DFT results

[r²SCAN] polar orthorhombic hafnium oxide [Pca21], O-O pair (O(i)–O(i)), charge +2, at a 3-fold site of O, C1 symmetry, local vibrational mode: the 2nd highest of 3, mainly a stretch of O-O: share of the mode's kinetic energy (on the O with the 2nd shortest nearest-neighbour distance of the defect's 3) = 0.50, normalised kinetic energy distribution (KED) weight in the mode for a neighbouring O atom 1.47 Å away from the defect's O = 0.48
[harmonic transition-state theory on optB88-vdW//rev-vdW-DF2] the reaction HCOOH* → HCOO* + H* on Ir(111) precovered with 2.9 CH2CHCH2 per nm², 1.03 nm² cell (remark: the same calculation in rev-vdW-DF2 missed its lab check on clean surfaces' barriers): log10 of the forward rate constant in s⁻¹ at 200 °C = 12.5, log10 of the forward rate constant in s⁻¹ at 300 °C = 12.6, log10 of the forward rate constant in s⁻¹ at 400 °C = 12.6, log10 of the reverse rate constant in s⁻¹ at 300 °C, per site at unit coverages = 7.1
[transition-state theory with Eckart tunneling on ωB97M-V//ωB97X-D3(BJ)] protolysis reaction ZrCl4(g) + (CH3)2NNH2(g) → Zr(CH3N(CH3)NH)Cl3(g) + HCl(g) (remark: this method missed its lab check on rates): log10 of the reaction efficiency k/k_coll at 100 °C in the high-pressure limit = -6.7, log10 of the reaction efficiency k/k_coll at 200 °C in the high-pressure limit = -6.5, log10 of the reaction efficiency k/k_coll at 300 °C in the high-pressure limit = -6.3, log10 of the reaction efficiency k/k_coll at 400 °C in the high-pressure limit = -6.1
[LAK on r2SCAN geometries] a-Ga-Zn-O (cation ratio Ga:Zn = 5:1), Zn atom (bonded to 5 O; to 4 O without the defect; 2.95 Å from the defect) at interstitial H (charge -1; as a hydroxyl; nearest metals Ga at 2.4 Å, Ga at 2.6 Å, Zn at 2.6 Å, Ga at 2.7 Å and Zn at 2.9 Å) (remark: such values missed their lab check; a learned potential made the glass; metals trap two of the electrons; includes a lasting rearrangement of the glass; the sign means little, as η is near 1): C_Q(⁶⁷Zn) = -19.9 MHz
[DD-PBE0 on HSE06 geometries] MgO (magnesium oxide), Ti-Li pair (Ti(Mg)–Li(Mg)), charge 0, spin 1/2, about Cs symmetry, nucleus: O with 1 Ti at 2.05 Å, 4 Mg at 2.06 to 2.11 Å and 1 Li at 2.21 Å, 2.05 Å from the atom with the most spin: ¹⁷O isotropic hyperfine coupling constant = 0.87 MHz, ¹⁷O dipolar hyperfine coupling T (A∥ = a_iso + 2T) = -4.51 MHz, e²qQ/h for ¹⁷O = -0.92 MHz, net spin within the atom's Voronoi cell = 0.028 electrons
[r2SCAN on HSE06 geometries] Si (silicon), Cl interstitial defect, charge 0, spin 1/2, about C2 symmetry, nucleus: Si with 4 Si at 2.33 to 2.36 Å, 5.51 Å from the atom with the most spin, mean of 4 alike (remark: the cell is far too small for this state; sensitive to the k-mesh): net spin within the atom's Voronoi cell = 0.006 electrons
[r2SCAN+rVV10//rev-vdW-DF2] SiBrI3 adsorbed on Si-terminated ZrSi2(021) (axes c < a < b) (remark: the same calculation in rev-vdW-DF2 missed its lab check on binding energies; an adsorbed state has a lower form, perhaps behind a barrier; some starts fell apart, so it may be short-lived): ΔG_ads (harmonic approximation, 200 °C, 10 Pa) = 0.58 eV, ΔG_ads (harmonic approximation, 300 °C, 10 Pa) = 0.83 eV, ΔG_ads (harmonic approximation, 400 °C, 10 Pa) = 1.08 eV
[HSE] GaAs (gallium arsenide), vacancy-Be pair (v(Ga)–Be(Ga)), spin-polarized, total moment 0 μB at charge state 0 and 1 μB at charge state -1, not the lowest-energy structure but a metastable one at charge state -1 (remark: the same atoms are lower as another defect; the spin is unsure; may be a broken-symmetry spin state; from an extrapolated curve; such values missed their lab check): lattice relaxation energy in charge state 0, starting from the relaxed structure of charge state -1 = 0.20 eV, electron–phonon coupling strength (Huang–Rhys factor) in charge state 0, from the geometry of charge state -1 = 22
[ωB97X-D3(BJ)] insertion reaction CuCl + SiHCl → Cu(SiHCl2) in the gas phase: length of the reacting Cu–Cl bond in the first reactant = 2.08 angstrom, Mayer bond order of the first reactant's reacting copper–chlorine bond = 0.94, first reactant's Hirshfeld charge on copper = 0.42 e
[r²SCAN] CuAl2 (copper dialuminide) [I4/mcm], Mn substituting for Cu, modelled in a 96-site supercell of the θ phase (remark: the functionals find different magnetic states): Mn site moment, m(Mn) = 2.79 Bohr magnetons
[r2SCAN+rVV10] α-cristobalite SiO2(101) with 4.9 single silanols per nm², loss peak (mostly the O-H stretch of weakly hydrogen-bonded OH bonded to Si; the lower in wavenumber of 2 such) in the infrared difference spectrum (after less before, reacting groups only, field normal to the surface, 20 cm-1 line width) of the step O-H* + SiMe2(NMe2)2 → O-SiMe2(NMe2)* + HNMe2, 1.6 nm² cell (remark: not checked against measurements; the product may have lower forms): decrease in IR intensity per cell (single-line equivalent, matched by peak height) = 30 km/mol
[r²SCAN] a-In–Ga–Zn–O with cation ratio In:Ga:Zn = 4:1:1, In atom (bonded to 6 O; 3.73 Å from the defect) at interstitial H (charge -1; as H on metal; nearest metals Zn at 1.6 Å, In at 1.9 Å, Ga at 2.8 Å, In at 2.9 Å and Ga at 3.0 Å) (remark: not checked against measurements; a learned potential made the glass; usually not the lowest form at this charge; includes a lasting rearrangement of the glass; without the cell's charged background, about 0.2 eV higher per unit of positive charge; with the core hole its sign may differ): initial-state In 1s core-level binding energy shift relative to the In average in the defect-free film = -0.44 eV, defect-induced initial-state shift in the In 1s binding energy of the same atom = -0.10 eV